Cs2K2ZnAs2 in R-3m | DD-r2SCANH | calculated min. direct gap 2.212 eV
SrLa2AlC in P4/mmm | MACE-MPA-0 (machine-learned potential) | shear modulus (VRH average) 30.07 GPa | Young's modulus (Voigt–Reuss–Hill average) 75.16 GPa | elastic stiffness coefficient c11 90.88 GPa | elastic stiffness coefficient c12 38.11 GPa | elastic stiffness coefficient c13 25.94 GPa | elastic stiffness coefficient c33 89.63 GPa